Calculated properties

r²SCAN+rVV10 gives Cu2CrS4 [I-42m] a m<sub>n</sub>* parallel to the (001) plane of 2.1 m_0 and an electron effective mass along c of 2.2 m_0.
r²SCAN predicts that GdPd<sub>2</sub>Al<sub>3</sub> [P6/mmm] (remark: metallic, and in good metals electrons carry most of the heat) has a Pugh ratio (K/G) of 1.78, a longitudinal sound velocity of 5.48 km s⁻¹, a S-wave velocity V<sub>S</sub> of 3.10 km s⁻¹, an average acoustic velocity of 3.45 km s⁻¹, a Debye characteristic temperature of 395 K and a κ<sub>min</sub> of 0.96 W/(m K).
r²SCAN predicts that CoNi5Pt2 [C2/m] has a Co 3d PDOS at E<sub>F</sub> (states/eV/Co atom) of 1.18, a Ni 3d PDOS at E<sub>F</sub> (states/eV/Ni atom) of 1.05 and a Pt 5d PDOS at E<sub>F</sub> (states/eV/Pt atom) of 0.46.
HSE predicts that YCrTiO5 [Pbam] has a largest magnitude of the magnetisation integrated over one Cr-centred atomic sphere of 2.39 Bohr magnetons.